Calculated properties

Within LAK on r2SCAN geometries, a Ga atom (neighbours O at 1.82, 1.84, 1.87 and 1.90 Å; nearest metal Zn at 2.77 Å; 4.67 Å from the defect) at an O vacancy holding one H (charge 0; as H on metal; the missing O was bonded to 1 Ga and 2 Zn; nearest metals Zn at 1.6 Å, Ga at 1.9 Å, Zn at 1.9 Å, Zn at 3.1 Å and Zn at 3.5 Å) in a-Ga-Zn-O (cation ratio Ga:Zn = 1:5) (remark: a learned potential made the glass; it may ionize in a larger cell; this form is never the stable one in HSE06) is found to have a s-orbital spin population in the atom's PAW sphere of 0.004 electrons, a l = 1 projected spin population in the atom's PAW augmentation sphere of 0.004 electrons and an atomic d spin population ρd within the PAW radius of 0.001 electrons.
Within DFT (r2SCAN), a Zn atom (neighbours O at 1.92, 2.07, 2.08 and 2.11 Å; nearest metal Zn at 2.86 Å; 4.23 Å from the defect) at an O vacancy holding one H (charge 0; as H on metal; the missing O was bonded to 2 Ga and 1 Zn; nearest metals Zn at 1.7 Å, Ga at 2.1 Å, Ga at 2.5 Å, Ga at 3.0 Å and Ga at 3.2 Å) in a-Ga-Zn-O (cation ratio Ga:Zn = 2:1) (remark: a learned potential made the glass; it may ionize in a larger cell; this form is never the stable one in HSE06) is found to have a s-orbital spin population in the atom's PAW sphere of 0.001 electrons, a l = 1 projected spin population in the atom's PAW augmentation sphere of 0.000 electrons and an atomic d spin population ρd within the PAW radius of 0.000 electrons.
A Ga atom (neighbours O at 1.84, 1.85 and 1.85 Å; nearest metal Ga at 3.06 Å; 1.69 Å from the defect) with the most spin in its sphere at an O vacancy with one H 4.3 Å away (charge 0; as H on metal; the missing O was bonded to 3 Ga; the metals nearest to the vacant site are Ga at 1.7 Å, Zn at 2.0 Å, In at 2.1 Å, Ga at 3.1 Å and Zn at 3.4 Å) in amorphous InGaZnO_x (In/Ga/Zn molar ratio 1/4/1) was studied in LAK on r2SCAN geometries (remark: a learned potential made the glass; this form is never the stable one in HSE06), where its s-orbital spin population in the atom's PAW sphere equals 0.095 electrons, its l = 1 projected spin population in the atom's PAW augmentation sphere equals 0.105 electrons and its atomic d spin population ρd within the PAW radius equals 0.006 electrons.
Within LAK on r2SCAN geometries, an O atom (neighbours Ga at 1.95 Å (which has 4 O), Zn at 2.02 Å (5 O), Zn at 2.11 Å (4 O), Zn at 2.24 Å (4 O); 1.94 Å from the defect) at an O vacancy holding one H (charge 0; as H on metal; the missing O was bonded to 1 Ga and 3 Zn; nearest metals Zn at 1.5 Å, Ga at 2.0 Å, Zn at 2.5 Å, Ga at 3.1 Å and Zn at 3.1 Å) in amorphous InGaZnO_x (In/Ga/Zn molar ratio 1/3/6) (remark: a learned potential made the glass; this form is never the stable one in HSE06) is found to have a s-orbital spin population in the atom's PAW sphere of 0.009 electrons and a l = 1 projected spin population in the atom's PAW augmentation sphere of 0.126 electrons.
An In atom (neighbours O at 2.06, 2.18 and 2.18 Å; nearest metal Ga at 2.97 Å; 3.76 Å from the defect) with the most spin in its sphere at an O vacancy holding one H (charge 0; as H on metal; the missing O was bonded to 1 In, 1 Ga and 1 Zn; nearest metals In at 2.1 Å, Zn at 2.1 Å, Ga at 3.0 Å, Ga at 3.5 Å and Zn at 3.7 Å) in InGaZnO4 in a low-density amorphous state at 4.75 g/cm³ was studied in LAK on r2SCAN geometries (remark: a learned potential made the glass; this form is never the stable one in HSE06), where its s-orbital spin population in the atom's PAW sphere equals 0.227 electrons, its l = 1 projected spin population in the atom's PAW augmentation sphere equals 0.099 electrons and its atomic d spin population ρd within the PAW radius equals -0.007 electrons.
Within DFT (r2SCAN), an In atom (neighbours O at 2.05, 2.07, 2.18 and 2.29 Å; nearest metal Zn at 3.18 Å; 2.23 Å from the defect) with the most spin in its sphere at an O vacancy with one H 3.4 Å away (charge 0; as H on metal; the missing O was bonded to 2 In and 2 Ga; the metals nearest to the vacant site are In at 2.2 Å, In at 2.3 Å, Zn at 2.4 Å, In at 2.7 Å and Ga at 3.2 Å) in amorphous InGaZnO_x (In/Ga/Zn molar ratio 2/3/1) (remark: a learned potential made the glass; this form is never the stable one in HSE06) is found to have a s-orbital spin population in the atom's PAW sphere of 0.083 electrons, a l = 1 projected spin population in the atom's PAW augmentation sphere of 0.049 electrons and an atomic d spin population ρd within the PAW radius of 0.002 electrons.
An O atom (neighbours Ga at 1.80 Å (which has 4 O), Ga at 1.86 Å (5 O), In at 2.14 Å (4 O); 3.3 Å from the defect) at an O vacancy with one H 2.8 Å away (charge 0; as H on metal; the missing O was bonded to 1 In and 2 Ga; the metals nearest to the vacant site are Ga at 2.1 Å, In at 2.2 Å, Ga at 2.6 Å, In at 2.8 Å and Ga at 3.2 Å) in a-In-Ga-O (cation ratio In:Ga = 1:5) was studied in HSE06 on r2SCAN geometries (remark: a learned potential made the glass; this form is never the stable one in HSE06), where its s-orbital spin population in the atom's PAW sphere equals 0.013 electrons and its l = 1 projected spin population in the atom's PAW augmentation sphere equals 0.065 electrons.
An O atom (neighbours Ga at 1.83 Å (which has 3 O), Ga at 1.88 Å (4 O), Zn at 1.96 Å (4 O); 3.01 Å from the defect) at an O vacancy holding one H (charge 0; as H on metal; the missing O was bonded to 2 Ga and 1 Zn; nearest metals Zn at 1.7 Å, Ga at 2.1 Å, Ga at 2.1 Å, Ga at 3.4 Å and Zn at 3.4 Å) in amorphous Ga-Zn oxide (Ga:Zn = 1:2) was studied in HSE06 on r2SCAN geometries (remark: a learned potential made the glass; it may ionize in a larger cell; this form is never the stable one in HSE06), where its s-orbital spin population in the atom's PAW sphere equals 0.007 electrons and its l = 1 projected spin population in the atom's PAW augmentation sphere equals 0.036 electrons.
Within DFT (r2SCAN), an O atom (neighbours Ga at 1.81 Å (which has 4 O), Zn at 1.90 Å (4 O), Zn at 1.97 Å (5 O); 2.46 Å from the defect) at an O vacancy with two H 3.8 and 4.0 Å away (charge +1; as unbonded H and H on metal; the missing O was bonded to 3 Ga; the metals nearest to the vacant site are Ga at 1.7 Å, Ga at 2.1 Å, Ga at 2.5 Å, Ga at 3.0 Å and Ga at 3.4 Å) in a-Ga-Zn-O (cation ratio Ga:Zn = 5:1) (remark: a learned potential made the glass; this form is never the stable one in HSE06) is found to have a s-orbital spin population in the atom's PAW sphere of 0.003 electrons and a l = 1 projected spin population in the atom's PAW augmentation sphere of 0.053 electrons.
An In atom (neighbours O at 2.08, 2.11, 2.11 and 2.24 Å; nearest metal Ga at 2.66 Å; 3.11 Å from the defect) at an O vacancy holding one H (charge 0; as H on metal; the missing O was bonded to 3 In; nearest metals In at 1.9 Å, In at 2.3 Å, In at 2.8 Å, In at 3.1 Å and Ga at 3.1 Å) in amorphous InGaZnO_x (In/Ga/Zn molar ratio 4/1/1) was studied in DFT (r2SCAN) (remark: a learned potential made the glass; the structure isn't a minimum in HSE06; this form is never the stable one in HSE06), where its s-orbital spin population in the atom's PAW sphere equals 0.066 electrons, its l = 1 projected spin population in the atom's PAW augmentation sphere equals 0.049 electrons and its atomic d spin population ρd within the PAW radius equals 0.013 electrons.
A Ga atom (neighbours O at 1.86, 1.88, 1.89 and 1.92 Å; nearest metal Ga at 2.99 Å; 3.99 Å from the defect) at an O vacancy with one H 3.0 Å away (charge 0; as H on metal; the missing O was bonded to 3 Ga; the metals nearest to the vacant site are Ga at 1.2 Å, Ga at 1.8 Å, Ga at 2.5 Å, Ga at 3.1 Å and Ga at 3.2 Å) in non-crystalline Ga2O3 was studied in DFT (r2SCAN) (remark: a learned potential made the glass; this form is never the stable one in HSE06), where its s-orbital spin population in the atom's PAW sphere equals 0.002 electrons, its l = 1 projected spin population in the atom's PAW augmentation sphere equals 0.002 electrons and its atomic d spin population ρd within the PAW radius equals 0.001 electrons.
Within HSE06 on r2SCAN geometries, an O atom (neighbours Ga at 1.97 Å (which has 6 O), In at 2.10 Å (5 O), In at 2.11 Å (4 O); 3.18 Å from the defect) at an O vacancy with one H 3.1 Å away (charge 0; as H on metal; the missing O was bonded to 1 In, 1 Ga and 2 Zn; the metals nearest to the vacant site are Zn at 1.9 Å, In at 2.2 Å, In at 2.4 Å, Ga at 2.7 Å and Ga at 3.4 Å) in amorphous InGaZnO_x (In/Ga/Zn molar ratio 4/2/3) (remark: a learned potential made the glass; it may ionize in a larger cell; this form is never the stable one in HSE06) is found to have a s-orbital spin population in the atom's PAW sphere of 0.008 electrons and a l = 1 projected spin population in the atom's PAW augmentation sphere of 0.050 electrons.
Within DFT (r2SCAN), an In atom (neighbours O at 2.18, 2.18, 2.19, 2.19, 2.21 and 2.27 Å; nearest metal Zn at 3.11 Å; 6.16 Å from the defect) at an O vacancy holding one H (charge 0; as H on metal; the missing O was bonded to 1 In and 3 Zn; nearest metals Zn at 1.9 Å, Zn at 2.2 Å, Zn at 2.2 Å, In at 2.7 Å and Zn at 3.1 Å) in a-In-Zn-O (cation ratio In:Zn = 1:5) (remark: a learned potential made the glass; it may ionize in a larger cell; this form is never the stable one in HSE06) is found to have a s-orbital spin population in the atom's PAW sphere of 0.002 electrons, a l = 1 projected spin population in the atom's PAW augmentation sphere of 0.001 electrons and an atomic d spin population ρd within the PAW radius of 0.001 electrons.
An In atom (neighbours O at 2.04, 2.11, 2.15, 2.19 and 2.55 Å; nearest metal In at 3.21 Å; 2.26 Å from the defect) at an O vacancy with one H 2.6 Å away (charge 0; as H on metal; the missing O was bonded to 3 In; the metals nearest to the vacant site are In at 2.0 Å, In at 2.1 Å, In at 2.3 Å, Zn at 3.3 Å and Zn at 3.3 Å) in a-In-Zn-O (cation ratio In:Zn = 5:1) was studied in DFT (r2SCAN) (remark: a learned potential made the glass; it may ionize in a larger cell; this form is never the stable one in HSE06), where its s-orbital spin population in the atom's PAW sphere equals 0.013 electrons, its l = 1 projected spin population in the atom's PAW augmentation sphere equals 0.004 electrons and its atomic d spin population ρd within the PAW radius equals 0.004 electrons.
Within HSE06 on r2SCAN geometries, an In atom (neighbours O at 2.07, 2.18, 2.18, 2.20 and 2.32 Å; H at 2.00 Å; nearest metal In at 3.06 Å; 2.0 Å from the defect) at an O vacancy holding one H (charge 0; as H on metal; the missing O was bonded to 3 In; nearest metals In at 1.8 Å, In at 2.3 Å, In at 2.3 Å, Zn at 3.1 Å and In at 3.5 Å) in amorphous In-Zn oxide (In:Zn = 2:1) (remark: a learned potential made the glass; it may ionize in a larger cell; this form is never the stable one in HSE06) is found to have a s-orbital spin population in the atom's PAW sphere of 0.013 electrons, a l = 1 projected spin population in the atom's PAW augmentation sphere of 0.014 electrons and an atomic d spin population ρd within the PAW radius of 0.010 electrons.
Within LAK on r2SCAN geometries, an O atom (neighbours Zn at 2.00 Å (which has 4 O), In at 2.12 Å (6 O), In at 2.13 Å (3 O), In at 2.25 Å (6 O); 3.93 Å from the defect) at an O vacancy holding one H (charge 0; as H on metal; the missing O was bonded to 2 In and 1 Zn; nearest metals Zn at 1.9 Å, In at 2.1 Å, In at 2.9 Å, In at 3.2 Å and In at 3.4 Å) in a-In-Zn-O (cation ratio In:Zn = 1:1) (remark: a learned potential made the glass; it may ionize in a larger cell; this form is never the stable one in HSE06) is found to have a s-orbital spin population in the atom's PAW sphere of 0.005 electrons and a l = 1 projected spin population in the atom's PAW augmentation sphere of 0.046 electrons.